| Compound | Space group | System | Functional | Remark | Result |
|---|---|---|---|---|---|
| infinite-layer CaFeO2 | P4/mmm | in the CaCuO2 lattice | CHGNet 0.3.0 (machine-learned potential) | - | elastic stiffness constant C44 20.48 GPa; Hill-averaged Poisson ratio 0.358; polycrystalline longitudinal sound velocity 6.664 km s⁻¹; transverse elastic wave velocity in the polycrystal 3.137 km s⁻¹; elastic Debye temperature θD 459.0 K |
| InGaN2 | P4/mmm | - | MACE-MPA-0 (machine-learned potential) | - | elastic stiffness constant C44 130.9 GPa |
| GeSi4C5 | P3m1 | - | PET-OMAD-S (machine-learned potential) | - | elastic stiffness constant C44 143.7 GPa |
| ReFePdNi5 | P4/mmm | - | MACE-MPA-0 (machine-learned potential) | - | elastic stiffness constant C44 115.4 GPa; Hill-averaged Poisson ratio 0.307; polycrystalline longitudinal sound velocity 5.449 km s⁻¹; transverse elastic wave velocity in the polycrystal 2.877 km s⁻¹; elastic Debye temperature θD 416.1 K |
| RuCoAl2 | P4/mmm | - | MACE-MPA-0 (machine-learned potential) | - | elastic stiffness constant C44 137.6 GPa; Hill-averaged Poisson ratio 0.236; polycrystalline longitudinal sound velocity 7.176 km s⁻¹; transverse elastic wave velocity in the polycrystal 4.219 km s⁻¹; elastic Debye temperature θD 596.5 K |
| PbSi2Ge3 | P3m1 | - | PET-OMat-S (machine-learned potential) | - | elastic stiffness constant C44 27.68 GPa; Hill-averaged Poisson ratio 0.268; polycrystalline longitudinal sound velocity 4.162 km s⁻¹; transverse elastic wave velocity in the polycrystal 2.345 km s⁻¹; elastic Debye temperature θD 264.5 K |
| Li2TaNbO6 | P4/m | - | MACE-MPA-0 (machine-learned potential) | - | elastic stiffness constant C44 65.66 GPa; Hill-averaged Poisson ratio 0.229; polycrystalline longitudinal sound velocity 6.970 km s⁻¹; transverse elastic wave velocity in the polycrystal 4.130 km s⁻¹; elastic Debye temperature θD 599.5 K |
| W3ZrN4 | P3m1 | - | PET-OMat-S (machine-learned potential) | - | elastic stiffness constant C44 33.56 GPa |
| GeZnSn2O6 | R3 | - | SevenNet-0 (machine-learned potential) | doubtful: it relaxed to a cell whose proportions differ from the given one's by over 8% | elastic stiffness constant C44 1.71 GPa |
| Ta2WC3 | I4/mmm | - | PET-OMat-S (machine-learned potential) | - | elastic stiffness constant C44 134.9 GPa |
| Y2Sc2AlN5 | R-3m | - | MACE-MPA-0+D3(BJ) (machine-learned potential) | - | elastic stiffness constant C44 130.3 GPa; Hill-averaged Poisson ratio 0.220; polycrystalline longitudinal sound velocity 8.426 km s⁻¹; transverse elastic wave velocity in the polycrystal 5.047 km s⁻¹; elastic Debye temperature θD 728.8 K |
| NaLaTi2O6 | P4/mmm | pressure: 12 GPa | PET-OMAD-S (machine-learned potential) | - | elastic stiffness constant C44 91.42 GPa |